TaP [I41md], (110) surface, 5.9 Å film / LAK / valence band maximum below the vacuum level 3.9 eV
ZrSiO4 [F-43m], (110) surface, 8.8 Å film / PBEsol / valence band maximum below the vacuum level 5.9 eV
ordered Mg₀.₅Cd₀.₅Se (112̄0) [R3m, No. 160], 8.6 Å thick layer / r2SCAN / valence band maximum below the vacuum level 6.3 eV
HfSnO4 [Cmmm], (100) surface, 6.7 Å film / PBEsol / valence band maximum below the vacuum level 7.7 eV
Ge3C [P-6m2], (11-20) surface, 9.1 Å film / PBE+D3(BJ) / valence band maximum below the vacuum level 4.5 eV
PtPdSe₄ (010) [P2₁/c, No. 14], 5.9 Å thick layer / HSE06@PBE / valence band maximum below the vacuum level 5.8 eV
ordered In₀.₅Ga₀.₅N (100) [Pmn2₁, No. 31], 10.0 Å thick layer / PBEsol / valence band maximum below the vacuum level 5.5 eV
brookite titania (010) [Pbca, No. 61], 4.6 Å thick layer / HSE06 / valence band maximum below the vacuum level 9.2 eV; vs lab value: TiO2 (anatase, I41/amd): ionisation energy 7.3 eV (valence band maximum relative to vacuum)